When Y4O4Te3 in Amm2 is calculated with r²SCAN, the nearest neighbours (Y–O) is 2.20 Å and the nearest neighbours (Te–Te) is 2.79 Å.
When Ba4SnSb4 in P42/nmc is calculated with r2SCAN+rVV10, the field gradient Vzz (Sb) is 37.0 ×10²¹ V/m², the field gradient's asymmetry (Sb) is 0.24, the quadrupole coupling size (Sb) is 486 MHz and the highest NQR line (Sb) is 144 MHz.
When LiGa₂NbO₆ in #15 is calculated with r²SCAN, the nearest neighbours (Ga–O) is 1.82 Å, the nearest neighbours (Nb–O) is 1.92 Å and the nearest neighbours (Li–O) is 2.11 Å.
When RbAg₂Cl₃ in #71 is calculated with HSE, the calculated least direct gap is 3.74 eV and the calculated band gap with spin-orbit coupling is 2.79 eV.